Simulation summary

Q: What does r²SCAN+rVV10 give for Au₃Cu₄ [Imm2]?
A: The density of states within about 0.2 eV of the Fermi level is 0.254 states/eV per atom.

Task: estimate the HSE06@PBE result for Cd₂ZnTe₃ [Imm2] (-3% biaxial strain in the (010) plane).
Answer: calculated smallest direct gap 1.532 eV

Task: estimate the DFT (LDA) result for NbMo₃ [Cmmm] (+1% uniaxial strain along [010]).
Answer: density of states within about 0.2 eV of the Fermi level 0.516 states/eV per atom and mean Fermi velocity 7.099 10⁵ m/s

Task: estimate the DFT-PBE result for MnNiAl₄ [I4/mmm].
Answer: density 3.971 g/cm³, mean distance to the nearest neighbour 2.473 Å, lattice constant a 5.876 Å, lattice constant c 5.366 Å and mean distance from the Ni site to its 10 nearest neighbours 2.515 Å

Q: What does Stillinger-Weber (force field) give for ordered HgS₀.₂₅Se₀.₂₅Te₀.₅ [P3m1] (+0.8% uniaxial strain along [0001])?
A: The volume is 30.0 Å³/atom.

Task: estimate the HSE03 result for GaP [R-3m].
Answer: calculated band gap 1.29 eV
In the lab, GaP (phase not stated) shows a band gap of 2.26 eV (indirect, p-type).

Q: What does PBE0@PBE give for corundum-type In₂O₃ (+1.5% biaxial strain in the (0001) plane)?
A: The calculated band gap is 3.19 eV.
As measured, unstrained In2O3 (corundum (α), R-3c) has an optical gap of 3.7 eV.

Q: What does PBE+D3(BJ) give for TaPtAs₂Br₂ [Pm]?
A: The lattice constant a is 5.914 Å, the lattice constant b is 3.260 Å, the lattice constant c is 7.461 Å, the density is 8.508 g/cm³, the mean distance to the nearest neighbour is 2.581 Å and the β of the conventional cell is 111.5 °.